First-principles data

Formula; Symmetry; Case; Method; Remark; Result
stibnite Sb2S3; -; Cl replacing S (Cl_S), crystallographic site 4c, frac. coords. [0.38, 0.25, 0.56]; r²SCAN+rVV10 with HSE06 band edges; -; "transition level above valence band (+1/-1) 1.41 eV; transition level below conduction band (+1/-1) 0.41 eV"
MgCd2S3; Imm2; S-on-Cd antisite defect (S_Cd); HSE06; -; "transition level above valence band (-1/-2) 2.30 eV; transition level below conduction band (-1/-2) 0.48 eV"
α-Al2O3; R-3c; C on Al's site next to F on O's site; PBE0; C_Al–F_O can rearrange into a lower defect; "transition level above valence band (+3/+2) 0.61 eV; transition level above valence band (+2/+1) 4.77 eV; transition level above valence band (+1/0) 5.12 eV"
alpha-Si3N4; P31c; interstitial As; HSE06; further charges may be stable; "transition level above valence band (+3/+2) 0.66 eV; transition level below conduction band (+3/+2) 5.47 eV; transition level above valence band (+2/+1) 1.98 eV; transition level below conduction band (+2/+1) 4.16 eV; transition level above valence band (+1/0) 2.70 eV; transition level below conduction band (+1/0) 3.43 eV"
Sr2NdTaO6; P21/c; Sr on Nd's site; HSE06; 4f levels left out; "transition level above valence band (+1/-1) 0.88 eV; transition level below conduction band (+1/-1) 4.39 eV"
LiGeSe2; P-1; Br replacing Se (Br_Se), 2i Wyckoff site with reduced coordinates (0.26, 0.66, 0.07); DD-RSH-CAM; -; "transition level above valence band (+1/-1) 1.78 eV; transition level below conduction band (+1/-1) 0.83 eV"
Sr2TaN3; C2/c; W on Ta's site; r²SCAN with HSE06 band edges; -; "transition level above valence band (+1/0) 2.60 eV; transition level below conduction band (+1/0) 0.91 eV"
trigonal BaCu2SnS4; P3121; copper-site holmium; HSE06; 4f levels left out; "transition level above valence band (+2/0) 0.99 eV; transition level below conduction band (+2/0) 0.61 eV"